{"formula": "Pb2NiWO6", "sg": "Fm-3m", "xc": "r2SCAN+U and HSE06", "remark": "has imaginary modes", "electronic permittivity": 6.00, "refractive index": 2.45, "birefringence": 0.000, "reflectance below the gap": 0.177, "electronic polarisability [Å³ per formula unit]": 18.8, "highest polar longitudinal frequency [cm-1]": 713}
{"formula": "Ba₅Sb₂O₁₀", "sg": "Cmc2₁, No. 36", "xc": "r²SCAN", "remark": "has imaginary modes", "electronic permittivity": 3.76, "refractive index": 1.94, "birefringence": 0.085, "reflectance below the gap": 0.102, "electronic polarisability [Å³ per formula unit]": 33.3, "highest polar longitudinal frequency [cm-1]": 735}
{"formula": "layered double perovskite Cs₄CdSb₂Cl₁₂", "xc": "r2SCAN and r2SCAN+rVV10", "electronic permittivity": 3.33, "ionic permittivity": 5.08, "refractive index": 1.82, "birefringence": 0.003, "reflectance below the gap": 0.085, "electronic polarisability [Å³ per formula unit]": 62.2}
{"formula": "CuH₁₀C₁₀P₂O₂I", "sg": "C2, No. 5", "xc": "HSE", "electronic permittivity": 3.39, "refractive index": 1.84, "birefringence": 0.261, "reflectance below the gap": 0.088, "electronic polarisability [Å³ per formula unit]": 33.3}
{"formula": "Cu₂HgSiSe₂S₂", "sg": "C2, No. 5", "xc": "r²SCAN", "electronic permittivity": 9.63, "ionic permittivity": 4.93, "refractive index": 3.10, "birefringence": 0.148, "reflectance below the gap": 0.263, "electronic polarisability [Å³ per formula unit]": 29.5}
{"formula": "Ba(BF₄)(PF₆)", "sg": "P-62m, No. 189", "xc": "r²SCAN", "remark": "has imaginary modes", "electronic permittivity": 1.85, "refractive index": 1.36, "birefringence": 0.003, "reflectance below the gap": 0.023, "electronic polarisability [Å³ per formula unit]": 10.2, "highest polar longitudinal frequency [cm-1]": 1133}
{"formula": "YMn₃(BO₃)₄", "sg": "R3, No. 146", "xc": "HSE", "electronic permittivity": 3.99, "refractive index": 2.00, "birefringence": 0.097, "reflectance below the gap": 0.111, "electronic polarisability [Å³ per formula unit]": 23.6}
{"formula": "ZrV₂O₆", "sg": "Cm, No. 8", "xc": "HSE", "electronic permittivity": 5.20, "refractive index": 2.28, "birefringence": 0.143, "reflectance below the gap": 0.152, "electronic polarisability [Å³ per formula unit]": 14.2}